At the GGA-PBEsol level, a neutral antimony-on-selenium antisite defect (site 1 of 4) in a sheet of InSb5Se4Te5 (30 atoms per supercell) shows a calculated largest eigenvalue gap in the neighborhood of the Fermi level of 0.458 eV and a calculated HOMO-LUMO gap of 0.000 eV.
At the EV93 level, a sheet of UB2O6 (C2/c) (1 layer) shows an IP of 7.5 eV.
According to rVV10, phosphorus replacing sulfur (site 3 of 5) in ordered Zr0.2Ti0.8S2 (P-3m1) (on 1 of 30 sublattice sites) has a density of states within about 0.4 eV of the Fermi energy of 0.272 states/eV per atom.
At the MS-PBEl level, the (110) facet of W3Nb (Fm-3m) (d_slab = 9.0 Å) shows a density of states within about 0.2 eV of the Fermi energy of 0.687 states/eV per atom.
According to optB86b-vdW, Cu2PdAgHf2 (I4/mmm) has a calculated energy gap of 0.0 eV.
At the HSE06@PBE level, ordered W0.25Mo0.75S1.75Se0.25 (Cm) shows a calculated largest eigenvalue gap in the neighborhood of the Fermi level of 1.342 eV and a calculated HOMO-LUMO gap of 1.342 eV.
According to r2SCAN meta-GGA, the (10-10) facet of Ga3Pd2Y3Ge (P-62m) (d_slab = 19.1 Å) has a density of states within about 0.2 eV of the Fermi energy of 0.415 states/eV per atom.
According to r2SCAN meta-GGA, a neutral vacant palladium site (site 3 of 4) in Pd9PtNb2 (P4/mmm) (24-atom host supercell, chemical potentials taken from the elemental phases) has a formation energy E_f of 2.0 eV.
At the MACE-MPA-0 (machine-learned potential) level, the (100) facet of UPAs (P4/nmm) (d_slab = 7.6 Å) shows a γ_surf of 1.4 J/m^2.
At the GGA-PBEsol level, the (100) facet of α-Mg2C3 (d_slab = 10.5 Å) shows a calculated direct gap Eg,dir of 1.362 eV.
At the GGA-PBEsol level, a (010)-oriented film of RuSrSi2 (slab thickness of about 8 Å, surface indexed in the ordered cell) shows an a-axis length of 4.605 Å, a lattice constant b of 8.355 Å, an average distance from each atom to its closest neighbor of 2.536 Å and a thickness between the outermost atoms of 6.492 Å.
At the GGA-PBEsol level, Ti4RuIr7Al4 (I41/amd) (far pair) shows a density of states within about 0.4 eV of the Fermi energy of 0.303 states/eV per atom and a pair association energy (negative favors association) of 0.008 eV.